DFT results

| Formula | Case | Theory | Result |
|---|---|---|---|
| aqueous-phase [Ir(OH)3(H2O)3] | octahedral, singlet | ωB97M-V/SMD//B3LYP-D4 with no outer waters | HOMO energy -8.283 eV; LUMO energy (may be a diffuse state) 0.636 eV; continuum solvation energy -165.9 kJ/mol; dipole moment 6.12 D |
| aqueous-phase [Cu(C3H5NO2S)(H2O)3] | square pyramidal, doublet, ligand bound by 1 amine N and 1 thiol S; ligand, in any protonation state: L-cysteinate | ωB97M-V/SMD//B3LYP-D4 with no outer waters | HOMO energy -8.188 eV; LUMO energy (may be a diffuse state) -0.627 eV; continuum solvation energy -224.6 kJ/mol; dipole moment 21.43 D |
| aqueous-phase [Pd(C2O4)(H2O)2] | square planar, singlet, ligand bound by 2 carboxyl O; ligand, in any protonation state: oxalate | ωB97M-V/SMD//B3LYP-D4 with no outer waters | HOMO energy -10.034 eV; LUMO energy (may be a diffuse state) -0.332 eV; continuum solvation energy -192.0 kJ/mol; dipole moment 20.78 D |
| aqueous [VCl2(H2O)4] | octahedral, quartet | ωB97M-V/SMD//B3LYP-D4 with no outer waters | HOMO energy -7.389 eV; LUMO energy (may be a diffuse state) 0.478 eV; continuum solvation energy -138.1 kJ/mol; dipole moment 4.70 D |
| aqueous-phase [GaF3(H2O)3] | octahedral, singlet | ωB97M-V/SMD//B3LYP-D4 with no outer waters | HOMO energy -12.041 eV; LUMO energy (may be a diffuse state) 0.426 eV; continuum solvation energy -191.1 kJ/mol; dipole moment 12.41 D |
| aqueous [Mn(NH2OH)2(H2O)4]²⁺ | octahedral, sextet, ligand bound by 1 O on N and 1 amine N, protonated at O on N and amine N; ligand, in any protonation state: hydroxylamine | ωB97M-V/SMD//B3LYP-D4 with no outer waters | HOMO energy -9.154 eV; LUMO energy (may be a diffuse state) 0.377 eV; continuum solvation energy -886.5 kJ/mol; dipole moment (about the center of mass) 11.65 D |
| dication [Al(C3H5O3)(H2O)4]²⁺ in water | octahedral, singlet, ligand bound by 1 alcohol OH and 1 carboxyl O, protonated at coordinated alcohol O; ligand, in any protonation state: L-lactate | ωB97M-V/SMD//B3LYP-D4 with no outer waters | HOMO energy -10.665 eV; LUMO energy (may be a diffuse state) 0.323 eV; continuum solvation energy -1058.6 kJ/mol; dipole moment (about the center of mass) 23.64 D |
| In(C2H7NO)2(H2O)2³⁺ (aq) | distorted octahedral, singlet, ligand bound by 2 alcohol OH and 2 amine N, protonated at coordinated alcohol O ×2; ligand, in any protonation state: ethanolamine | ωB97M-V/SMD//B3LYP-D4 with no outer waters | HOMO energy -11.451 eV; LUMO energy (may be a diffuse state) 0.029 eV; continuum solvation energy -1761.8 kJ/mol; dipole moment (about the center of mass) 3.39 D |